With PET-OMat-S (machine-learned potential), we obtain for VMn$_5$Ga$_4$ (P4/mmm) a C44 of 69.86 GPa, a Poisson's ratio (Voigt–Reuss–Hill average) of 0.274, a polycrystalline longitudinal elastic wave velocity v$_l$ of 4.687 km s⁻¹, a transverse wave speed c$_T$ in a polycrystalline solid of 2.614 km s⁻¹ and a Debye temperature Θ$_D$ from the average sound velocity of 367.0 K.
With DFT-LDA, we obtain for the BaIn$_2$Te$_4$ (101) surface (P4/nbm) (slab thickness = 10.9 Å) a CBM depth below vacuum of 4.29 eV.
Calculations on NaBa4Ta3O12 (Im-3m) with MACE-MPA-0 (machine-learned potential) yield a VRH shear modulus G of 77.28 GPa, a Young's modulus (Voigt–Reuss–Hill average) of 191.1 GPa, a C11 of 225.4 GPa, a C12 of 68.59 GPa, a C44 of 76.53 GPa and a Poisson's ratio (Voigt–Reuss–Hill average) of 0.236.
Calculations on the (110) surface of Fr4TlBr5 (I4) (16.0 Å film) with HSE06 hybrid DFT (remark: doubtful: it includes the strain energy of another functional's geometry) yield a surface energy σ of 0.12 J/m2.